Computed values

Compound	System	Method	Remark	Mean energy of the minority-spin Ta d level in the conduction band (above the valence band edge) [eV]	Bottom of the minority-spin Ta d level in the conduction band (above the valence band edge) [eV]	Top of the minority-spin Ta d level in the conduction band (above the valence band edge) [eV]	Filling of the minority-spin Ta d level in the conduction band [%]	Share on Ta of the minority-spin Ta d level in the conduction band [%]
R3m-phase InGaZnO4 doped on the In site at Ta/(Ta + In) = 25 at.% (3.1×10²¹ Ta atoms/cm³)	Ga/Zn layer-ordered crystal, periodic neutral dopants, pristine r2SCAN cell, no SOC	TASK on r²SCAN geometries	not checked against measurements; dopant states pin the Fermi level, so the carrier count is an estimate	5.91	4.99	7.43	0.0	51
heavily doped β-Ga2O3 (C2/m) in which Ta occupies 1.67% of the Ga positions (N_Ta = 6.3×10²⁰ cm⁻³)	neutral dopants periodically arranged on sites with 6-fold oxygen coordination, undoped lattice constants from r2SCAN, SOC omitted	TASK on r²SCAN geometries	not checked against measurements	6.03	5.69	6.40	0.0	62
heavily doped β-Ga2O3 (C2/m) in which Ta occupies 2.5% of the Ga positions (N_Ta = 9.5×10²⁰ cm⁻³)	neutral dopants periodically arranged on sites with 6-fold oxygen coordination, undoped lattice constants from r2SCAN, SOC omitted	LAK on r²SCAN geometries	not checked against measurements	5.47	5.22	5.79	0.0	64